| formula | symmetry | system | method | remark | result |
|---|---|---|---|---|---|
| Co2Pt4Ni3 | No. 12 | (100) surface plane, 12.2-Å-thick slab | PBEsol+DMFT | - | largest lasting moment of a d shell in the paramagnet 1.831 μB; largest instantaneous moment of a d shell 1.990 μB; mass enhancement of the quasiparticles 3.400 |
| TaNb6C3N4 | No. 8 | oxygen dopant on a nitrogen site (site 4 of 4), substitution level 1/12 | HSE06 | doubtful: it includes the strain energy of another functional's geometry | substitution energy -2.11 eV |
| Hf2CuGa | Fm-3m | (110) surface, 9.2 Å film | LDA | - | density of states within about 0.2 eV of the Fermi level 0.916 states/eV per atom |
| YScSi | No. 139 | (001) surface plane, 7.6-Å-thick slab | HSE06 | - | density of states within about 0.2 eV of the Fermi level 1.145 states/eV per atom |
| Sn2PtS4Se2 | - | neutral Se vacancy (next to 1 Pt and 2 Sn) in a sheet, 27-atom cell, from the pure elements | LDA | doubtful: it includes the strain energy of another functional's geometry | defect formation energy 1.70 eV |
| IrPtNi3Al5 | No. 99 | (110) surface plane, 4.1-Å-thick slab | HSEsol | doubtful: it includes the strain energy of another functional's geometry | surface energy 2.01 J/m2 |
| SnBr2 | No. 176 | neutral tin-on-bromine antisite defect (2-fold site), 36-atom simulation cell | LDA | - | net spin moment of the cell 0.998 μB; largest spin moment on one atom 0.245 μB |
| Co3CuAl2 | P3m1 | (11-20) surface, 7.8 Å film | PBEsol | - | surface energy 1.89 J/m2 |